- gas-phase ligand exchange Rh(Me-amd)(CO)2 + SiH3N(CH3)2 → Rh(N(CH3)2)(CO)2 + SiH3N(C(CH3)(NCH3))(CH3), Me-amd: N,N'-dimethylacetamidinate: PW6B95-D3(BJ)//ωB97X-D3(BJ) (remark: not checked against measurements) H(TS) − ΣH(isolated starting reactants) at 298 K for step 1 of 2 on the singlet path 20.3 kJ/mol
- rearranged bare β-Si$_3$N$_4$(0001) after hydrogen adsorption to a coverage of 9.3 nm⁻², 1.50 nm^2 surface supercell: r²SCAN+rVV10 (remark: a rebuilt layer, which a real surface needn't reach) mean Bader charge of added H bonded to 1 N 0.39 e, r(H-N), average bond length for added H atoms bonded to 1 N 1.012 Å
- monoclinic HfO$_2$, space group P21/c, doped with scandium (12.5% of cation sites) and containing 3.12% compensating oxygen vacancies, on a (001) polar-phase template at 0% epitaxial strain, in its own energetically favored orientation, one Hf$_{28}$Sc$_4$O$_{62}$ quasirandom configuration: r²SCAN+rVV10 calculated density 9.408 g/cm^3, effective phonon frequency of the polar modes 351 cm⁻¹
- Se-doped InN (P63mc, 6.25% of N sites substituted, 2.0×10²¹ cm⁻³), periodic neutral impurities, r2SCAN lattice of the undoped host: DFT-r2SCAN (remark: not checked against measurements) change in Fermi level penetration into the conduction band caused by the spin–orbit interaction (undoped host, rigid-band model, matched electron concentration) -0.002 eV
- Al7BN8 (Cm), interstitial Mo, an ordered alloy: DFT-HSE06 nearest-neighbor Mo-N distance (charge state +5) 1.74 Å, nearest-neighbor Mo-N distance (charge state +4) 1.71 Å, nearest-neighbor Mo-N distance (charge state +3) 1.78 Å, nearest-neighbor Mo-N distance (charge state +2) 1.95 Å, nearest-neighbor Mo-B distance (charge state +1) 1.86 Å, nearest-neighbor Mo-B distance (charge state 0) 1.78 Å
- elementary step H$_2$O* → OH* + H* on Mo(321) precovered with 2.4 cyclopentadienyl groups per nm², cell cross-section 1.67 nm^2: RPBE//rev-vdW-DF2 (remark: the layer has a lower arrangement that the search missed) forward barrier E$_a$,fwd, referenced to the adsorbed reactant 0.41 eV
- wurtzite AlN containing 33.3 at.% yttrium relative to total cations, Al$_{32}$Y$_{16}$N$_{48}$ SQS (one configuration), (0001) film strained biaxially by +2%, homogeneous +P to -P or reverse switching through the layered hexagonal structure: DFT-r2SCAN half the switched polarization along c 94.5 μC/cm2
- Si(100)-(2×1):H with one H bonded to each Si of every dimer, band of the symmetric Ru-C stretch of CH bonded to two C and Ru (mixed with the motion of the slab's own bonds; one mode per cell) at the reacting site after the step Si-H* + Ru(EtCp)(dmpd) → Si-Ru(EtCp)* + Hdmpd (dmpd = 2,4-dimethylpentadienyl), supercell cross-section 1.2 nm²: r²SCAN+rVV10 (remark: the product may have lower forms; less sure, as it couples to atoms that were held) vibrational frequency in the harmonic approximation 407 cm⁻¹, harmonic wavenumber with deuterium substituted for hydrogen 389 cm⁻¹
- reaction SiH3N(CH3)2* → N(CH3)2* + SiH3* on Ni-terminated δ-Ni2Si(100) (axes b < a < c) precovered with 3.8 N(CH3)2 per nm², cell cross-section 1.05 nm^2: harmonic transition-state theory on RPBE//rev-vdW-DF2 (remark: the barrier may be too high, as the path starts above the reactants' lowest state; the layer rearranges into a higher form than its reference, and a lower one may exist; may be too fast, as any rise to the separated fragments isn't counted) log10(s$_r$) at 300 °C, with s$_r$ the reactive sticking coefficient without blocking by the layer -30.9
- baddeleyite (zirconium dioxide), Cl–Mg defect pair (Cl$_{O}$–Mg$_{Zr}$), lowest-energy configuration for each charge state: DD-r²SCAN (remark: not checked against measurements) relaxation volume (charge state -2, electron reservoir at the VBM) 10.9 Å^3, relaxation volume (charge state -2, electron reservoir at the CBM) 10.3 Å^3
- wurtzite aluminum nitride, Tc-on-Al substitution, total magnetic moment 2 μB for q = +2 and 1 μB for q = +1: HISS (remark: such barriers missed their lab check, and real ones can be far lower) classical thermal barrier for hole capture from the 1D configuration-coordinate model, starting charge state +1 0.72 eV, Marcus hole-capture barrier, q = +1 0.62 eV
- the reaction CHNH2* → NH2* + CH* on Si/Ti-terminated Ti5Si3(0001): r²SCAN+rVV10//rev-vdW-DF2 (remark: the same calculation in rev-vdW-DF2 missed its lab check; run without spin, with rev-vdW-DF2's change with spin added; the program warned about an electronic state) forward barrier E$_a$,fwd, referenced to the adsorbed reactant 0.74 eV
- (Ba, W) co-doped monoclinic HfO$_2$ (P21/c) with 6.25% Ba and 6.25% W on the cation sites, zero pressure, one Hf$_{28}$Ba$_2$W$_2$O$_{64}$ SQS: DFT-HSE06 (remark: not checked against measurements) smallest of the three pseudocubic lattice parameters 5.150 Å, b$_{pc}$ (a$_{pc}$ ≤ b$_{pc}$ ≤ c$_{pc}$) 5.203 Å, length of the longest pseudocubic cell edge 5.435 Å
- cubic cadmium telluride, P–vacancy defect pair (P$_{Te}$–v$_{Te}$), in the energetically most favorable arrangement on its migration route: DFT-r2SCAN (remark: not checked against measurements) minimum principal component of the elastic dipole tensor, charge state +1, Fermi level at the valence band maximum (positive for expansion) 2.0 eV, intermediate principal component of the defect elastic dipole in charge state +1, Fermi energy at the valence-band maximum, positive for a defect that expands the host 2.0 eV, largest eigenvalue of the defect force-dipole tensor at charge +1, with the Fermi level at the valence band edge (positive when the defect expands the lattice) 2.8 eV
- a-InGaO (In:Ga = 2:1), In atom (bonded to 7 O; 3.92 Å from the defect) at interstitial H (charge -1; as H on metal; nearest metals In at 1.8 Å, In at 1.9 Å, In at 2.9 Å, In at 3.0 Å and Ga at 3.7 Å): LAK on r²SCAN geometries (remark: such values missed their lab check, which had only other elements; a learned potential made the glass; usually not the lowest form at this charge) nuclear quadrupole interaction constant C_Q(¹¹⁵In) -265 MHz
- gas-phase dissociative ionization e⁻ + GeMe2(NMe2) → GeMe2 + NMe2⁺ (rearranged) + 2 e⁻: CCSD(T)//ωB97X-D3(BJ) (remark: not checked against measurements; a structure keeps a stray imaginary mode) thermochemical reaction threshold ΔE(0 K) 7.82 eV
- the reaction SiH3Cl* → SiH2Cl* + H* on Si-terminated PtSi(011) (axes b < a < c) precovered with 4.4 PF3 per nm², 1.58 nm² cell: harmonic transition-state theory on rev-vdW-DF2 (remark: this method missed its lab check on clean surfaces' barriers; the layer rearranges into a lower form than its reference; the layer has a lower arrangement that the search missed; counts from the reactant's rearranged layer; the search may have missed a lower arrangement of the layer) log10 of the forward rate constant in s⁻¹ at 200 °C 10.3, log10 of the forward rate constant in s⁻¹ at 300 °C 10.4, log10 of the forward rate constant in s⁻¹ at 400 °C 10.5
- hydroxylated β-Ga$_2$O$_3$(010) surface with 5.8 terminal and 5.8 bridging OH groups per nm², C atom (bonded to H and 2 O) of intact adsorbed HCOOH, surface coverage 0.73 nm⁻²: r²SCAN+rVV10 (remark: partly dissociated, with a bond stretched by over 18%; at best metastable, as a reacted form is lower) carbon–hydrogen bond length 1.10 Å, length of the shortest carbon–oxygen bond 1.25 Å, largest bond length d(C–O) 1.26 Å, z coordinate relative to the highest non-hydrogen atom of the slab without adsorbate 0.6 Å
- 4H-silicon carbide, Pt interstitial defect, 4H phase, neutral defects at a density of 1×10^20 cm^-3, orientationally averaged: r²SCAN + T-matrix and Boltzmann transport (remark: this method missed its lab check) κ$_{ph}$ at T = 200 K 126 W m-1 K-1, κ$_{ph}$ at T = 400 K 79.7 W m-1 K-1, κ$_{ph}$ at T = 600 K 61.9 W m-1 K-1
- otherwise clean (10$\bar{1}$0)-oriented GaN surface, reaction N2H4(g) + H* → N2H3* + H2(g) (exchange with a surface group; the molecule's H atom bonds to the surface group's H atom, and the rest of the molecule stays on the surface) at a surface Ga atom, periodic surface cell, 1.32 nm²: r²SCAN+rVV10 d(H–H) at the TS (bond formed) 0.89 Å, TS bond length of the N–H bond that is cleaved 1.61 Å, lower-bound estimate of the transition structure's imaginary frequency 353 cm⁻¹
- elementary step HCl* → Cl* + H* on the Si-terminated TaSi$_2$(10$\bar{1}$2) surface bearing 5.2 pre-adsorbed Cl per nm², cell cross-section 1.53 nm^2: rev-vdW-DF2 (remark: this method missed its lab check on clean surfaces' barriers; any barrier to entering the layer is left out) saddle-point energy with respect to the gaseous reactant -0.03 eV
- A-type lanthana, Zn-on-La substitution, charge +2, spin 3/2, about C3v symmetry, nucleus: O with 5 La at 2.69 to 2.77 Å and 3 O at 2.95 to 3.08 Å, with the most spin, mean of 3 alike: PBEsol on HSE06 geometries (remark: a lower, rearranged state exists; the ground state is unsure) Fermi contact hyperfine coupling a$_{iso}$ of ¹⁷O -6.59 MHz, ¹⁷O anisotropic hfi parameter (A∥ − a)/2 -26.6 MHz, ¹⁷O nuclear quadrupole coupling e²Qq/h -9.50 MHz, local spin population from Voronoi analysis 0.582 electrons
- interstitial H near the interface of SiO$_2$ on Si$_{0.5}$Ge$_{0.5}$(001) strained to Si, 8.6 Å into the Si0.5Ge0.5 from interface 1, bonded to 1 Ge + 1 Si at charge +1, bonded to 1 Si at charge -1, Fermi level at the VBM of Si0.5Ge0.5, against H2 molecules: DFT-r2SCAN (remark: one site in one model; includes a wider rearrangement of the stack; not checked against measurements) defect formation energy E$_f$ for q = +1 1.45 eV, defect formation energy E$_f$ for q = 0 1.74 eV
- isolated Pt_ad on Rh(111) (biaxial tension, ε = 3%): DFT-PBEsol d$_{min}$(adatom–Rh) at the saddle point of the lowest-energy hopping path 2.45 Å, saddle-point height over the outermost atom of the clean surface, lowest-energy hopping path 1.90 Å, q$_{Bader}$(TS), lowest-barrier hop -0.24 e, size of the adatom's Hirshfeld spin moment at the activated state of the easiest hop 0.00 Bohr magnetons